MoOI2 adsorbed on tetragonal MoSi2(110) with mixed Mo/Si termination / RPBE//rev-vdW-DF2 (remark: the same calculation in rev-vdW-DF2 missed its lab check) / Ead (negative = bound): -3.31 eV / formation energy w.r.t. Mo(s) + HI(g) + H2O(g) + H2(g): -2.88 eV